At the r2SCAN with HSE06 band edges level, the $\mathrm{In_{Cd}}$ defect in Cu$_2$CdSiTe$_2$S$_2$ [Fmm2, no. 42] shows a number of unpaired electrons per defect of charge +1 of 0.00, a number of unpaired electrons per defect of charge 0 of 1 and a number of unpaired electrons per defect of charge -1 of 0.00.